Computed values

beta-Ga2O3 in C2/m, vacancy of Ga, in its lowest form at each charge by DD-r2SCAN (remark: not checked against measurements) => min eig(P_ij), elastic dipole tensor, q = -3, E_F − E_VBM = 0 (positive for expansion) -4.8 eV, middle of the three eigenvalues of the elastic dipole P, charge state q = -3, Fermi level pinned at the VBM, P > 0 for expansion 5.7 eV, maximum eigenvalue of the elastic dipole tensor P_ij for q = -3 and E_F = E_VBM (positive = expansive) 10.4 eV
rutile GeO₂, H interstitial (Hᵢ), most stable configuration on the diffusion path by HSE06 hybrid DFT (remark: not checked against measurements) => min eig(P_ij), elastic dipole tensor, q = +1, E_F − E_VBM = 0 (positive for expansion) -1.6 eV, middle of the three eigenvalues of the elastic dipole P, charge state q = +1, Fermi level pinned at the VBM, P > 0 for expansion 4.0 eV, maximum eigenvalue of the elastic dipole tensor P_ij for q = +1 and E_F = E_VBM (positive = expansive) 11.3 eV